DFT results

DFT (r2SCAN) predicts that Mg5Rh6Ga (space group Immm) has a number of electrons in occupied 4d states per Rh atom of 8.8, a mean energy of the filled rhodium 4d states measured from the Fermi level of -1.87 eV, a number of electrons in occupied 4s states per Ga atom of 1.2, a mean energy of the filled gallium 4s states measured from the Fermi level of -6.89 eV, a number of electrons in occupied 4p states per Ga atom of 2.4 and a mean energy of the filled gallium 4p states measured from the Fermi level of -3.39 eV. r2SCAN+U predicts that the tin molybdenum oxide Sn2MoO6 (space group P4_2/mnm) has a number of electrons in occupied 5s states per Sn atom of 0.6, an occupied Sn 5s band centre relative to the VBM of -7.80 eV, a number of electrons in occupied 5p states per Sn atom of 0.9, an occupied Sn 5p band centre relative to the VBM of -5.35 eV, a number of electrons in occupied 4d states per Mo atom of 3.7 and an occupied Mo 4d band centre relative to the VBM of -3.81 eV. r2SCAN+rVV10 predicts that the lanthanum gallium antimonide La6GaSb2 (space group P-62m) has a number of electrons in occupied 5d states per La atom of 2.2, a mean energy of the filled lanthanum 5d states measured from the Fermi level of -1.62 eV, a number of electrons in occupied 4f states per La atom of 0.1, a mean energy of the filled lanthanum 4f states measured from the Fermi level of -1.28 eV, a number of electrons in occupied 4s states per Ga atom of 1.2 and a mean energy of the filled gallium 4s states measured from the Fermi level of -5.80 eV. r2SCAN+rVV10 predicts that the indium zirconium chloride InZrCl5 (space group C2/c) has a number of electrons in occupied 5s states per In atom of 2.0, an occupied In 5s band centre relative to the VBM of -1.63 eV, a number of electrons in occupied 5p states per In atom of 0.7, a number of electrons in occupied 4d states per Zr atom of 2.4, a number of electrons in occupied 3p states per Cl atom of 5.4 and an occupied Cl 3p band centre relative to the VBM of -2.56 eV. DFT (r2SCAN) predicts that the titanium molybdenum germanide TiMoGe (space group Pnma) has a number of electrons in occupied 4p states per Ge atom of 3.0 and a mean energy of the filled germanium 4p states measured from the Fermi level of -3.78 eV. DFT (r2SCAN) predicts that intermetallic YScIrZn (space group F-43m) has a number of electrons in occupied 4d states per Y atom of 2.5, a mean energy of the filled yttrium 4d states measured from the Fermi level of -2.47 eV, a number of electrons in occupied 3d states per Sc atom of 1.9, a mean energy of the filled scandium 3d states measured from the Fermi level of -2.10 eV, a number of electrons in occupied 5d states per Ir atom of 8.1 and a mean energy of the filled iridium 5d states measured from the Fermi level of -2.66 eV. DFT (r2SCAN) gives the cobalt indium antimonide CoInSb (space group F-43m) a number of electrons in occupied 3d states per Co atom of 8.1, a mean energy of the filled cobalt 3d states measured from the Fermi level of -1.36 eV, a number of electrons in occupied 5s states per In atom of 1.2, a mean energy of the filled indium 5s states measured from the Fermi level of -5.80 eV, a number of electrons in occupied 5p states per In atom of 2.0 and a number of electrons in occupied 5s states per Sb atom of 1.5. r2SCAN+rVV10 gives Ba3SeS2 (space group Immm) a number of electrons in occupied 5p states per Ba atom of 6.0, an occupied Ba 5p band centre relative to the VBM of -11.70 eV, a number of electrons in occupied 4p states per Se atom of 5.5, an occupied Se 4p band centre relative to the VBM of -0.72 eV, a number of electrons in occupied 3p states per S atom of 5.5 and an occupied S 3p band centre relative to the VBM of -0.86 eV. DFT (r2SCAN) predicts that intermetallic Y5Sn11 (space group Immm) has a number of electrons in occupied 4d states per Y atom of 2.3, a mean energy of the filled yttrium 4d states measured from the Fermi level of -2.23 eV, a number of electrons in occupied 5s states per Sn atom of 1.4, a mean energy of the filled tin 5s states measured from the Fermi level of -7.21 eV, a number of electrons in occupied 5p states per Sn atom of 2.6 and a mean energy of the filled tin 5p states measured from the Fermi level of -2.75 eV. DFT (r2SCAN) predicts that the zirconium nickel platinum silicide Zr2Ni3PtSi4 (space group P-4m2) has a number of electrons in occupied 4d states per Zr atom of 3.2, a mean energy of the filled zirconium 4d states measured from the Fermi level of -2.81 eV, a number of electrons in occupied 3d states per Ni atom of 8.9, a mean energy of the filled nickel 3d states measured from the Fermi level of -2.97 eV, a number of electrons in occupied 5d states per Pt atom of 8.9 and a mean energy of the filled platinum 5d states measured from the Fermi level of -4.95 eV. r2SCAN+rVV10 gives TiCuRbTe2Se (space group P2_1/m) a number of electrons in occupied 5s states per Te atom of 1.8, a mean energy of the filled tellurium 5s states measured from the Fermi level of -11.52 eV, a number of electrons in occupied 5p states per Te atom of 4.7, a mean energy of the filled tellurium 5p states measured from the Fermi level of -3.02 eV, a number of electrons in occupied 4p states per Se atom of 4.7 and a mean energy of the filled selenium 4p states measured from the Fermi level of -3.45 eV. r2SCAN+rVV10 predicts that the sodium lanthanum iodide Na3LaI6 (space group C2) has a number of electrons in occupied 5d states per La atom of 1.7, a number of electrons in occupied 4f states per La atom of 0.2, an occupied La 4f band centre relative to the VBM of -0.60 eV, a number of electrons in occupied 5p states per I atom of 5.5 and an occupied I 5p band centre relative to the VBM of -1.00 eV. DFT (r2SCAN) predicts that intermetallic MnNiRhGa (space group F-43m) has a number of electrons in occupied 4s states per Ga atom of 1.2, a mean energy of the filled gallium 4s states measured from the Fermi level of -7.73 eV, a number of electrons in occupied 4p states per Ga atom of 2.6 and a mean energy of the filled gallium 4p states measured from the Fermi level of -4.09 eV. DFT (r2SCAN) gives the lanthanum iridium germanide La4IrGe2 (space group C2/m) a number of electrons in occupied 5d states per La atom of 2.1, a mean energy of the filled lanthanum 5d states measured from the Fermi level of -2.00 eV, a number of electrons in occupied 4f states per La atom of 0.2, a mean energy of the filled lanthanum 4f states measured from the Fermi level of -1.78 eV, a number of electrons in occupied 5d states per Ir atom of 7.9 and a mean energy of the filled iridium 5d states measured from the Fermi level of -2.89 eV. DFT (r2SCAN) gives PbAs2O6 (space group P6_3/mcm) a number of electrons in occupied 4p states per As atom of 1.2, an occupied As 4p band centre relative to the VBM of -6.02 eV, a number of electrons in occupied 2p states per O atom of 4.9 and an occupied O 2p band centre relative to the VBM of -3.32 eV. DFT (r2SCAN) predicts that intermetallic Mg3Rh (space group P6_3cm) has a number of electrons in occupied 4d states per Rh atom of 9.1 and a mean energy of the filled rhodium 4d states measured from the Fermi level of -2.11 eV. DFT (r2SCAN) gives CdRb2SiO4 (space group C222_1) a number of electrons in occupied 4p states per Rb atom of 6.0, an occupied Rb 4p band centre relative to the VBM of -9.66 eV, a number of electrons in occupied 4d states per Cd atom of 9.9, an occupied Cd 4d band centre relative to the VBM of -6.70 eV, a number of electrons in occupied 3p states per Si atom of 0.9 and an occupied Si 3p band centre relative to the VBM of -3.40 eV. DFT (r2SCAN) predicts that intermetallic LaMg2PtIn (space group I4mm) has a number of electrons in occupied 5d states per La atom of 2.1, a mean energy of the filled lanthanum 5d states measured from the Fermi level of -2.34 eV, a number of electrons in occupied 4f states per La atom of 0.2, a mean energy of the filled lanthanum 4f states measured from the Fermi level of -1.77 eV, a number of electrons in occupied 5d states per Pt atom of 9.2 and a mean energy of the filled platinum 5d states measured from the Fermi level of -3.37 eV. DFT (r2SCAN) gives ordered Hf2.5Ti0.5In (space group I4/mmm) a number of electrons in occupied 5d states per Hf atom of 3.1, a mean energy of the filled hafnium 5d states measured from the Fermi level of -1.60 eV, a number of electrons in occupied 3d states per Ti atom of 2.7, a mean energy of the filled titanium 3d states measured from the Fermi level of -1.29 eV, a number of electrons in occupied 5s states per In atom of 1.0 and a mean energy of the filled indium 5s states measured from the Fermi level of -6.18 eV. DFT (r2SCAN) gives SrGeTeO6 (space group P312) a number of electrons in occupied 4s states per Ge atom of 0.6, an occupied Ge 4s band centre relative to the VBM of -6.92 eV, a number of electrons in occupied 4p states per Ge atom of 0.9, an occupied Ge 4p band centre relative to the VBM of -3.88 eV, a number of electrons in occupied 5s states per Te atom of 0.7 and an occupied Te 5s band centre relative to the VBM of -8.96 eV. DFT (r2SCAN) predicts that CdBaAs2O7 (space group P-1) has a number of electrons in occupied 4p states per As atom of 1.2, an occupied As 4p band centre relative to the VBM of -4.40 eV, a number of electrons in occupied 2p states per O atom of 5.1 and an occupied O 2p band centre relative to the VBM of -2.11 eV. r2SCAN+rVV10 gives SrSbTe2F (space group P4/nmm) a number of electrons in occupied 5s states per Sb atom of 1.9, an occupied Sb 5s band centre relative to the VBM of -9.26 eV, a number of electrons in occupied 5p states per Sb atom of 2.7, an occupied Sb 5p band centre relative to the VBM of -3.79 eV, a number of electrons in occupied 5s states per Te atom of 1.8 and an occupied Te 5s band centre relative to the VBM of -10.90 eV. DFT (r2SCAN) gives Sr8Mg2Ag (space group C2/m) a number of electrons in occupied 4d states per Ag atom of 9.9 and a mean energy of the filled silver 4d states measured from the Fermi level of -4.78 eV. DFT (r2SCAN) gives the strontium rhodium ruthenium oxide Sr6RhRu2O12 (space group C2/m) a number of electrons in occupied 4d states per Rh atom of 7.1, a mean energy of the filled rhodium 4d states measured from the Fermi level of -3.38 eV, a number of electrons in occupied 4d states per Ru atom of 5.8, a mean energy of the filled ruthenium 4d states measured from the Fermi level of -4.63 eV, a number of electrons in occupied 2p states per O atom of 5.1 and a mean energy of the filled oxygen 2p states measured from the Fermi level of -3.78 eV.